Simulation summary

Ru2Co (space group C2/c) (on the lattice of Ru2Rh) was studied in DFT (PBE), where its net magnetic moment equals 0.3 μB per atom.

Within DFT (PBEsol), magnetite (ferroferric oxide) (space group #227) (biaxially strained by +1.6% in the (001) plane) is found to have a net magnetic moment of 0.6 μB per atom. In experiments on unstrained Fe3O4 (Fd-3m), the saturation moment per atom is 0.586 μB (approximate).

Within DFT (PBEsol), CuMnV2Se7 (space group C2) is found to have a net magnetic moment of 0.4 μB per atom.

Re2O4Cl5 (space group #1) (biaxially strained by +0.75% in the (001) plane) was studied in rev-vdW-DF2 (remark: doubtful: the cell isn't fully relaxed), where its net magnetic moment equals 0.1 μB per atom.

ordered Ru2Si0.5Ge0.5 (space group #187) was studied in PW91, where its net magnetic moment equals 0.2 μB per atom.

Fe2BSb (space group #4) (+2.25% (001) biaxial strain, out-of-plane dimension fixed) was studied in DFT (PBE), where its net magnetic moment equals 0.9 μB per atom.

MnHfF6 (space group Fm-3m) was studied in DFT (PBE), where its net magnetic moment equals 0.6 μB per atom.

Within vdW-DF-cx, La2FeAlO6 (space group P4/mmm) is found to have a net magnetic moment of 0.2 μB per atom.

Within DFT (PBE), ordered Ba0.5Sr0.5RuO3 (space group #44) is found to have a net magnetic moment of 0.4 μB per atom.

Within DFT (PBE), AgCu2Co2 (space group #160) is found to have a net magnetic moment of 0.7 μB per atom.

Within DFT (PBE), ZrVPt2Si2 (space group Pmn21) (spins alternating (001) planes) is found to have a net magnetic moment of 0.0 μB per atom.

Within hybrid DFT (HSE06), NaMnH3 (space group #221) (biaxially strained by -0.75% in the (111) plane) (remark: not the ground state) is found to have a net magnetic moment of 0.0 μB per atom.

Within WC, Co2PtAl4 (space group #8) is found to have a net magnetic moment of 0.1 μB per atom.

Mo3Ni3C (space group #227) was studied in DFT (PBE), where its net magnetic moment equals 0.0 μB per atom.

Within PBE+D3(BJ), Fe4AsPCl2 (space group #99) (ferromagnetic (100) planes stacked antiferromagnetically) is found to have a net magnetic moment of 0.1 μB per atom.

Within PBE+U, EuCo3Ga2 (space group #191) is found to have a net magnetic moment of 0.8 μB per atom.

Within DFT (PBEsol), Na2V3Cl8 (space group #166) (remark: not the ground state) is found to have a net magnetic moment of 0.7 μB per atom.

Within DFT (PBE), NiAs-type CrTe (space group P63/mmc) (remark: not the ground state) is found to have a net magnetic moment of 0.0 μB per atom. Experimentally, CrTe (P63/mmc) has a saturation moment per atom of 1.25 μB.

Ti2Nb3CrN6 (space group #156) was studied in DFT (PBE), where its net magnetic moment equals 0.2 μB per atom.

BiMnSe3 (space group #12) (fixed BiMnS3 cell) was studied in hybrid DFT (HSE06), where its net magnetic moment equals 0.0 μB per atom.

Within DFT (LDA), hcp Tb (space group P63/mmc) is found to have a net magnetic moment of 5.9 μB per atom. Measurements on Tb (P63/mmc) find a saturation moment per atom of 9.34 μB (extrapolated to 0 K).

Within DFT (LDA), FeZnTe2 (space group P-4m2) is found to have a net magnetic moment of 0.0 μB per atom.

Within optB88-vdW, CdHgMn2S4 (space group P3m1) (on the lattice of CdHgZn2S4) is found to have a net magnetic moment of 1.2 μB per atom.

RhCo (space group #187) (+3% (0001) biaxial strain, out-of-plane dimension fixed) was studied in DFT (LDA), where its net magnetic moment equals 1.3 μB per atom.